Calculated properties

- monoclinic zirconium(IV) oxide, H interstitial defect (H_{i}), in the q = +1 charge state: r²SCAN mean Bader charge on 2 Zr atoms at 3.0 Å from the defect centre 2.66 e, net Bader charge of one oxygen atom located 3.2 Å from the centre of the defect -1.30 e, net Bader charge of one oxygen atom located 3.8 Å from the centre of the defect -1.35 e, net Bader charge of one oxygen atom located 4.2 Å from the centre of the defect -1.35 e, net Bader charge of one oxygen atom located 4.6 Å from the centre of the defect -1.35 e